| Crystal | Symmetry | Case | Method | Remark | Ionization energy [eV] |
|---|---|---|---|---|---|
| Mg<sub>2</sub>HgZnSe<sub>4</sub> | I-42m, #121 | (100) face, 14.8 Å thin film | DFT-PBEsol | - | 5.69 |
| CaBiO<sub>2</sub>Cl | P2<sub>1</sub>/m, #11 | (010) face, 10.2 Å thin film | DFT (LDA) | - | 5.86 |
| MgCd<sub>4</sub>S<sub>5</sub> | I-4m2, #119 | (100) face, 8.2 Å thin film | hybrid DFT (HSE06) | - | 6.65 |
| InGeS<sub>3</sub> | C2/m, #12 | isolated sheet, layer number N = 1 | rVV10 | - | 6.10 |
| Ga<sub>3</sub>As<sub>2</sub>Sb | Cmc2<sub>1</sub>, #36 | (110) face, 12.1 Å thin film | DFT (r2SCAN) | - | 5.06 |
| LaSbP<sub>2</sub> | Cm, #8 | (010) face, 4.0 Å thin film | DFT (r2SCAN) | - | 5.49 |
| Sr<sub>4</sub>CaO<sub>5</sub> | I4/m, #87 | (001) face, 5.1 Å thin film | DFT (LDA) | - | 3.87 |
| RbBrF<sub>2</sub> | R-3m, #166 | (11-20) face, 9.1 Å thin film | r2SCAN+D3(BJ) | - | 6.45 |
| Mg2HgZnS4 | P3m1 | (11-20) surface, 8.0 Å film | HSEsol | - | 6.71 |
| KBaSb | P6<sub>3</sub>/mmc, #194 | (11-20) face, 6.0 Å thin film | WC | - | 2.35 |
| CsLiPbSe<sub>2</sub> | - | (001)-oriented film, thickness t ≈ 10 Å (ordered-cell indices) | DFT-PBEsol | - | 3.79 |
| Si<sub>4</sub>CGe<sub>3</sub> | I-42m, #121 | (100) face, 13.1 Å thin film | DFT-PBEsol | - | 4.78 |
| BaScCuTe<sub>3</sub> | P2<sub>1</sub>/m, #11 | (110) face, 7.6 Å thin film | mBEEF | - | 4.37 |
| CaAgSb | Pnma, #62 | (010) face, 9.1 Å thin film | TASK | - | 3.40 |
| GeTe | - | isolated sheet | DFT-PBEsol | doubtful | 5.21 |
| Rb<sub>2</sub>NaIrCl<sub>6</sub> | P-3m1, #164 | (11-20) face, 7.0 Å thin film | hybrid DFT (HSE06) | - | 6.33 |